First-principles data

orthorhombic ZnCaBaS3 [Cmcm], Cd(Zn), 1 out of 6
functional: GGA-PBEsol
substitutional energy: 0.54 eV

AlB2-type TaB2 [P6/mmm], Ca substituting for Ta, 1 in 24
functional: HSE
substitutional energy: 0.65 eV

α-FeSi2, As(Si), 1 out of 16
functional: GGA-PBEsol
substitutional energy: 1.30 eV

orthorhombic Ni4PdCo3 [Pmm2], Ga(Co) (next to 6 Co, 2 Ni and 4 Pd), 1 out of 12
functional: GGA-PBEsol
substitutional energy: -1.00 eV

CaRh2GaGe [I4mm], Cd substituting for Ga, 1 in 5
functional: r²SCAN
substitutional energy: 1.60 eV

Lu2SiO5 [P21/c], Nb substituting for Lu (site 2 of 2), 1 in 8
functional: mBEEF
remark: doubtful: it includes the strain energy of another functional's geometry
substitutional energy: 4.66 eV

Ta3B2 [P4/mbm], Ir substituting for Ta (6-fold site), 1 in 18
functional: SevenNet-l3i5 (machine-learned potential)
substitutional energy: 1.44 eV

SnS2, O(S) in a sheet, 1 out of 24
functional: r²SCAN
substitutional energy: -1.49 eV